Simulation summary

compound & space group & functional & result \\
\hline
ZnMnO(AsO$_4$) & Pnma, no. 62 & r2SCAN+U & onset of opposite-spin states below the top of the valence band 1.36 eV; spin splitting between the conduction band edges 1.23 eV \\
ScRuSb$_2$ & P4/nmm, no. 129 & r2SCAN & average volume per atom 21 Å3/atom \\
SnGeF6 & C2/m & r2SCAN & m*$_{DOS}$ (electrons) 1.5 mₑ; conduction band effective density of states N$_c$ at room temperature 4.5e+19 cm^-3; spacing of the two lowest CBs 1.23 eV; effective hole mass 1.7 mₑ; DOS effective mass m*$_{DOS}$ (holes) 2.9 mₑ; effective valence band density of states (300 K) 1.3e+20 cm^-3 \\
K$_2$Cu$_2$OsO$_6$ & R$\bar{3}$m, no. 166 & r2SCAN+U & unsigned quadrupole coupling constant (QCC) of Cu 57.9 MHz; highest-frequency Cu NQR line 29.0 MHz; principal EFG component V$_{zz}$ at the O site 5.84 ×10²¹ V/m²; η of the EFG at O 0.01; unsigned quadrupole coupling constant (QCC) of O 3.62 MHz; highest-frequency O NQR line 1.08 MHz \\
Ba$_2$Au$_4$InBi$_3$ & P$\bar{4}$m2, no. 115 & HSE06 & calculated E$_g$^SOC 0.00 eV \\
UBN & Cmcm, no. 63 & r2SCAN & shortest B–N bond length 1.51 angstrom; shortest U–N bond length 2.36 angstrom \\
Mn & I$\bar{4}$3m, no. 217 & r2SCAN & total magnetic moment per atom 0.4 μB/atom \\
BaNp$_2$F$_8$ & C2/m, no. 12 & r2SCAN+U & n(Ba 5p) per atom summed over filled states 5.9; centroid of the occupied Ba 5p PDOS (E$_{VBM}$ = 0) -13.02 eV; n(Np 6d) per atom summed over filled states 0.9; centroid of the occupied Np 6d PDOS (E$_{VBM}$ = 0) -6.51 eV; n(Np 5f) per atom summed over filled states 4.2; centroid of the occupied Np 5f PDOS (E$_{VBM}$ = 0) -0.13 eV \\